Calculated properties

| Compound | Space group | Case | Method | Density of states within about 0.4 eV of the Fermi level [states/eV per atom] |
|---|---|---|---|---|
| BaMgAgGe2 | I-4m2 | As substituting for Ge, 1 in 10 | PBEsol+D3(BJ) | 0.267 |